- cubic ordered Mg₀.₂₅Zn₀.₇₅Se (space group P-43m), temperature: 300, mass of: Mg, mass: 65.4: Boltzmann equation in r2SCAN, with Mg's mass set to 65.4 orientation-averaged phonon thermal conductivity at 300 K from the Boltzmann transport equation using r²SCAN and a modified mass for one element 13.56 W/mK, largest principal value of the r2SCAN BTE lattice thermal conductivity tensor at 300 K with the mass of one element artificially altered 13.56 W/mK, lowest directional κ_L at 300 K (r2SCAN, phonon BTE, mass of one element altered) 13.56 W/mK, lattice thermal conductivity anisotropy κ_max/κ_min at 300 K with one element's mass changed (BTE, r2SCAN) 1.00, r2SCAN BTE isotope-pure κ_ph at T = 300 K, averaged over directions, with one element assigned a different mass 14.21 W/mK, average frequency-normalised phonon broadening at 300 K from Boltzmann transport in r2SCAN with a modified mass for one element 0.93 %